formula & system & functional & remark & result \\
\hline
SiH$_2$I$_2$* → SiH$_2$I* + I* on Co/Si-terminated CoSi(100) & - & r2SCAN+rVV10//rev-vdW-DF2 & not checked against measurements; an adsorbate has partly split; the slab's lower magnetic state isn't used & reaction energy with each species adsorbed separately -0.58 eV \\
the reaction AlH(CH3)F* → Al(CH3)F* + H* on Al-terminated Al3Ta(110) & - & RPBE//rev-vdW-DF2 & this method puts whole depositions too far uphill & reaction energy with each species adsorbed separately 0.62 eV \\
I–Si bond cleavage in adsorbed SiI, leaving I* and Si*, on tetragonal WSi$_2$(112) with Si termination & - & RPBE//rev-vdW-DF2 & not checked against measurements & reaction energy with each species adsorbed separately -0.54 eV \\
Al(CH$_3$)$_2$Cl(a) → Al(CH$_3$)Cl(a) + CH$_3$(a) on the nickel (111) surface & - & r2SCAN+rVV10//rev-vdW-DF2 & this method puts whole depositions too far uphill; a bond is so stretched that an adsorbate may be little more than its pieces; a pose with a barely broken bond is lower & reaction energy with each species adsorbed separately -0.39 eV \\
conversion of adsorbed CHCHCHCHCCHC and adsorbed oxygen into adsorbed CCHCHCHCCHC and adsorbed OH on Rh(111) & - & rev-vdW-DF2 & not checked against measurements & reaction energy with each species adsorbed separately 0.11 eV \\
the reaction AlH2(N(CH3)3)* → AlH(N(CH3)3)* + H* on Al/Rh-terminated RhAl(110) & - & r2SCAN+rVV10//rev-vdW-DF2 & this method puts whole depositions too far uphill & reaction energy with each species adsorbed separately -0.23 eV \\
transfer of one N(CH$_3$)$_2$ ligand from adsorbed Ti(N(CH$_3$)$_2$)(NH$_2$) onto the N/Ti-terminated TiN(100) surface to leave adsorbed Ti(NH$_2$) & - & rev-vdW-DF2 & this method puts whole depositions too far uphill & reaction energy with each species adsorbed separately 1.75 eV \\
bare Ru(0001) surface & reaction HfCl4 → HfCl3* + Cl* at a full inhibitor layer of methanethiol (bound by MeSH → CH3S* + ½ H2; 6.3 per nm²), in-plane cell area 1.57 nm² & rev-vdW-DF2//r2SCAN+rVV10 & not checked against measurements & adsorbed-product state energy with respect to the isolated reactants -0.38 eV \\
fluorinated anatase TiO2(101), with 5.2 terminal F and 5.2 bridging F per nm² & etch step *TiF2 + HF(g) → *TiF2-F + H (on 1 F) (HF splitting its H-F bond), A$_{cell}$ = 1.16 nm² & rev-vdW-DF2//r2SCAN+rVV10 & not checked against measurements; other bonds change too; the product isn't quite the equation's & E(product) − E(separated reactants) -0.15 eV \\
bare Co(0001) surface & reaction CoCp2 → C10H9Co* + H* (by C-H scission; CoCp2 = bis(cyclopentadienyl)cobalt), in-plane cell area 0.84 nm² & rev-vdW-DF2//r2SCAN+rVV10 & not checked against measurements & adsorbed-product state energy with respect to the isolated reactants -1.80 eV \\
reaction CO* → C* + O* on Si-terminated CoSi2(111) precovered with 16.1 Si per nm² & slab cell with a surface area of 1.12 nm² & r2SCAN+rVV10//rev-vdW-DF2 & not checked against measurements; the surface itself rearranges & reaction energy with each species adsorbed separately -0.05 eV \\
the reaction CO* → C* + O* on Sc/Si-terminated ScSi(010) (axes c < a < b) & - & r2SCAN+rVV10//rev-vdW-DF2 & not checked against measurements; the program warned about an electronic state & reaction energy with each species adsorbed separately -0.43 eV \\
NiAl(110) with 4.3 F per nm² on the terrace & etch step *AlF2 + *F → AlF3(g) (the Al is an adatom, and takes F from the terrace), 0.92 nm² slab cell & rev-vdW-DF2//r2SCAN+rVV10 & not checked against measurements & ΔE$_{rxn}$ including desorption of the products 0.94 eV; reaction energy excluding product desorption -0.73 eV; energy to desorb the gaseous product 1.67 eV; ΔE$_{reaction}$ (product adsorbed, most stable form found) -0.98 eV; E$_{des}$ of the product from its lowest-energy adsorbed state found 1.92 eV \\
NH$_2$(a) + O(a) → NH(a) + OH(a) on NiSi$_2$(111) (Si-terminated) & - & rev-vdW-DF2 & not checked against measurements & reaction energy with each species adsorbed separately 0.09 eV \\
bond-breaking step N$_2$H$_4$* → NH$_2$NH* + H* on fluorine-precovered molybdenum (110), 7.1 F nm⁻² & slab cell with a surface area of 1.12 nm² & r2SCAN+rVV10//rev-vdW-DF2 & not checked against measurements; the layer rearranges into a higher form than its reference, and a lower one may exist & reaction energy with each species adsorbed separately -0.77 eV \\
the reaction SiFI2* → SiFI* + I* on Si-terminated Mo3Si(110) & - & optB88-vdW//rev-vdW-DF2 & not checked against measurements & reaction energy with each species adsorbed separately 0.15 eV \\
the reaction CH2CO* + O* → CHCO* + OH* on Ir(111) & - & rev-vdW-DF2 & not checked against measurements & reaction energy with each species adsorbed separately 0.02 eV \\
bare W(110) surface & reaction Ru(dmbd)(CO)3 → C9H9O3Ru* + H* (by C-H scission; Ru(dmbd)(CO)3 = tricarbonyl(2,3-dimethylbutadiene)ruthenium), in-plane cell area 1.13 nm² & RPBE//r2SCAN+rVV10 & not checked against measurements & adsorbed-product state energy with respect to the isolated reactants -2.30 eV \\
fluorinated bixbyite Y$_2$O$_3$(111) at a bridging F coverage of 3.1 nm⁻² & etch step HCl(g) → Cl (on 3 Y) + H (on 1 O) (HCl splitting its H-Cl bond, starting over Y and O), A$_{cell}$ = 1.94 nm² & rev-vdW-DF2//r2SCAN+rVV10 & not checked against measurements & E(product) − E(separated reactants) -2.47 eV \\
vitreous Si$_2$N$_2$O & reaction Si-O + H2 → Si-H + H-O of one molecule with one Si-O bond, at one 1.68 Å bond selected for a low product energy, attacked Si coordinated by 3 O and 1 N, leaving O by 2 Si, Si–O–Si angle 89° & r2SCAN on r2SCAN+rVV10 geometries & the same calculation in r2SCAN+rVV10 missed its lab check on reaction energies; a learned potential made the glass; other bonds change too & reaction energy ΔE referenced to the isolated molecule and the bare glass, negative if favorable 0.04 eV \\
a-Al$_2$O$_3$ (7.2 OH/nm²) & reaction O-H* + Mo(NtBu)2(NMe2)2 → O-Mo(NtBu)2(NMe2)* + HNMe2 (Mo(NtBu)2(NMe2)2 = bis(tert-butylimido)bis(dimethylamido)molybdenum) at a full inhibitor layer of ethanol (bound by EtOH + OH* → C2H5O* + H2O; 5.4 per nm²), less one molecule per cell,, in-plane cell area 1.11 nm² & optB88-vdW//r2SCAN+rVV10 & not checked against measurements; one patch of a glass that a learned potential made; the slab has a lower form & adsorbed-product state energy with respect to the isolated reactants 0.09 eV; reaction energy between isolated reactants and isolated products 0.63 eV \\
Cu2O(100) with 5.6 bridging OH per nm² (a model of copper's native oxide) & reaction O-H* + RuO4 → O* and (RuO4·H)*, 1.43 nm² cell & r2SCAN+rVV10 & not checked against measurements; its electronic state is in doubt & adsorbed-product state energy with respect to the isolated reactants -1.76 eV \\
surface decomposition of MoOI$_4$* to MoOI$_3$* + I* on the Si termination of tetragonal-phase MoSi$_2$(112) & - & RPBE//rev-vdW-DF2 & this method puts whole depositions too far uphill; the surface itself rearranges & reaction energy with each species adsorbed separately -1.13 eV \\
otherwise hydrogen-terminated Si(001)-2×1 surface & reaction CH2CH(CH3)2* → H* + CH2C(CH3)2(g) (β-hydride elimination; the group's β H atom goes to the Si atom that bore the alkyl) at the two atoms of one dimer (Si-CH2CH(CH3)2 and Si-H), A$_{cell}$ = 2.36 nm² & rev-vdW-DF2//r2SCAN+rVV10 & not checked against measurements & energy of reaction including desorption of the gaseous product 1.41 eV; reaction energy (to the adsorbed products, before desorption) 1.20 eV; energy of desorption of the volatile reaction product 0.21 eV \\
the reaction SiBrI* → SiBr* + I* on Si-terminated HfSi(210) (axes b < c < a) & - & RPBE//rev-vdW-DF2 & not checked against measurements & reaction energy with each species adsorbed separately -0.23 eV \\
elementary step acac* → CH$_3$C(O)CHC(CH$_2$)O* + H* on the (111) surface of platinum & acac: acetylacetonate & r2SCAN+rVV10//rev-vdW-DF2 & not checked against measurements & reaction energy with each species adsorbed separately -0.45 eV \\
CH$_2$CHCHC* → CHCHCHC* + H* on Al/Ir-terminated IrAl(110) & - & optB88-vdW//rev-vdW-DF2 & not checked against measurements & reaction energy with each species adsorbed separately -0.04 eV \\
splitting of chemisorbed AlHF$_2$ into adsorbed AlF$_2$ and a hydrogen adatom on Al-terminated Al$_3$Ti(110) & - & optB88-vdW//rev-vdW-DF2 & this method puts whole depositions too far uphill & reaction energy with each species adsorbed separately 0.14 eV \\
amorphous SiC:H with a hydrogen content of 42 at.% (simulation cell Si$_{40}$C$_{44}$H$_{60}$) & reaction Si-Si + H2O → Si-OH + H-Si of one molecule with one Si-Si bond, at one 2.49 Å bond picked for a low product, with the attacked Si bonded to 1 H, 2 C and 1 Si, and the leaving Si to 3 C and 1 Si at angles of 98°, 107° and 135° to the bond & rev-vdW-DF2 on r2SCAN+rVV10 geometries & the same calculation in r2SCAN+rVV10 missed its lab check on reaction energies; the glass is a bond-switching model & reaction energy ΔE referenced to the isolated molecule and the bare glass, negative if favorable -1.27 eV \\
reaction Ni(cyclo[CCHCHCHCH])(Cp)* → Ni(Cp)* + cyclo[CCHCHCHCH]* on Ni/Si-terminated NiSi(111) & - & optB88-vdW//rev-vdW-DF2 & this method puts whole depositions too far uphill & reaction energy with each species adsorbed separately -0.42 eV \\
elementary step AlCl4* + * → AlCl3* + Cl* on θ-CuAl2(001) with Al termination & - & optB88-vdW//rev-vdW-DF2 & this method puts whole depositions too far uphill & reaction energy with each species adsorbed separately -0.09 eV \\
reaction cyclo[C(CH3)CH2CH2CHCH]* → MeCpH* + H* on Si-terminated PtSi(011) (axes b < a < c) & MeCpH: 1-methylcyclopentadiene & r2SCAN+rVV10//rev-vdW-DF2 & not checked against measurements & reaction energy with each species adsorbed separately -0.48 eV \\